r2SCAN meta-GGA run on fcc elemental barium finished: theoretical density = 3.40 g/cm^3, cohesive energy Ec = 2.00 eV atom⁻¹, DOS at EF = 1.345 per eV per atom; vs lab value: Ba (Im-3m): cohesive energy 179.5 kJ/mol; Ba (bcc, Im-3m): density 3.58 g/cm³
r2SCAN meta-GGA run on BaNi12B6 (R-3m) finished: theoretical density = 7.62 g/cm^3, energy relative to the most stable decomposition products = -30 meV per atom, cohesive energy Ec = 5.32 eV atom⁻¹, DOS at EF = 0.47 per eV per atom
r2SCAN+rVV10 run on CaNi3Al2 (P6/mmm) finished: theoretical density = 5.07 g/cm^3, energy relative to the most stable decomposition products = 16 meV per atom, cohesive energy Ec = 4.53 eV atom⁻¹, DOS at EF = 0.41 per eV per atom
r2SCAN+U run on Bi3CuO6 (P2/m) finished: theoretical density = 8.95 g/cm^3, energy relative to the most stable decomposition products = 85 meV per atom